Calculated properties

* tetragonal LaPdBi2 (space group P4/nmm): PET-OMat-S (machine-learned potential) enthalpy of formation -0.71 eV per atom
* (100) monoclinic Ru4NiSi5 surface (space group C2/m), 11.7 Å thick film: HSE06 (remark: doubtful: it includes the strain energy of another functional's geometry) surface energy per unit area 1.61 J/m²
* rhombohedral La2ZnCrO6 (space group R-3), neutral La monovacancy (V_La), calculated in a cell of 40 atoms: PBEsol (remark: doubtful) calculated maximum gap around the Fermi energy 0.606 eV
* RuPt5 (space group P4/mmm), (110) surface, 3.9 Å film: SevenNet-l3i5 (machine-learned potential) surface energy per unit area 1.84 J/m²
* orthorhombic La2PtGe3 (space group Pmm2), Sr substitutional on La (Sr_La) (next to 8 Ge and 4 Pt), sublattice concentration 1/8: WC near-Fermi-level density of states (DOS, window half-width ≈ 0.4 eV) 0.461 states/eV per atom
* hexagonal ScZrS3 (space group P-6c2): AM05 near-Fermi-level density of states (DOS, window half-width ≈ 0.4 eV) 0.291 states/eV per atom
* Sc3IrGa2Al3 (space group P-62m), (10-10) surface, 17.2 Å film: PBEsol near-Fermi-level density of states (DOS, window half-width ≈ 0.2 eV) 0.579 states/eV per atom
* TaMo3Se6Te2 (space group Cm): r2SCAN+D3(BJ) near-Fermi-level density of states (DOS, window half-width ≈ 0.4 eV) 0.362 states/eV per atom
* BaSr2Zr2PbO9 (space group P3m1): r2SCAN calculated E_gap 3.56 eV
* tetragonal GaP (space group P42/mnm): HSE06 calculated direct band gap 2.121 eV [measured: GaP (zincblende, F-43m): smallest direct gap 2.78 eV (300 K, at zone centre)]
* monoclinic KRbSn2S2O (space group C2/m): HSE06 mean interatomic distance between oxygen and its 2 nearest neighbouring atoms 2.009 Å, mean interatomic distance between sulfur and its 2 nearest neighbouring atoms 2.557 Å
* cubic Cu6MoO8 (space group Pm-3), neutral He at an interstitial site (He_i), calculated in a cell of 30 atoms: PBEsol+DMFT max. long-lived d moment (PM state) 1.853 μ_B, max. instantaneous d moment 2.205 μ_B
* Fe4Ir (space group I4/m): PBEsol atomic volume 11.8 Å³/atom
* Ta2Mo3CrN6 (space group C2/m): PBEsol near-Fermi-level density of states (DOS, window half-width ≈ 0.4 eV) 0.430 states/eV per atom
* tetragonal Ga4GeSb2Te (space group I-42m): PBEsol GH 30.32 GPa, polycrystalline Young's modulus (Hill) 75.95 GPa, elastic stiffness c11 79.25 GPa, elastic stiffness c12 37.39 GPa, elastic stiffness c13 36.75 GPa, elastic stiffness c33 80.47 GPa
* monoclinic PbCd3S4 (space group Cm), Se substitutional on S (Se_S) (next to 3 Cd), sublattice concentration 1/16: HSE06 calculated maximum gap around the Fermi energy 2.074 eV, calculated electronic gap between occupied and empty levels 2.074 eV
* (100) tetragonal MnFeAl2 surface (space group I-4m2), 7.2 Å thick film: TASK near-Fermi-level density of states (DOS, window half-width ≈ 0.2 eV) 0.313 states/eV per atom, spin polarization near the Fermi level -14.68 %, maximum local spin moment 3.931 μ_B
* FrK2As (space group Fm-3m): MS1 calculated maximum gap around the Fermi energy 1.127 eV, calculated electronic gap between occupied and empty levels 1.127 eV
* Ru2Ge (space group Pnma): r2SCAN near-Fermi-level density of states (DOS, window half-width ≈ 0.4 eV) 0.819 states/eV per atom
* monoclinic HfGe2SiO8 (space group Pm), Ag substitutional on Si (Ag_Si), sublattice concentration 1/4: PET-OMat-S+D3(BJ) (machine-learned potential) energy of substitution 8.94 eV
* (001) oP10-CrB4 surface, 7.1 Å thick film: PBEsol work function Φ 4.79 eV
* (10-11) rhombohedral Cr2Pd2C surface (space group R-3m), 7.2 Å thick film: r2SCAN+rVV10 (remark: doubtful: it includes the strain energy of another functional's geometry) surface energy per unit area 1.93 J/m²
* La2Pd3ZnSn4 (space group C222), Ge substituting for Sn (site 1 of 3), 1 in 12: PBEsol near-Fermi-level density of states (DOS, window half-width ≈ 0.4 eV) 0.445 states/eV per atom
* FrYPo2 (space group P63/mmc), I substituting for Po, 25% I: r2SCAN (remark: doubtful) total magnetization of the cell 0.444 μ_B, maximum local spin moment 0.245 μ_B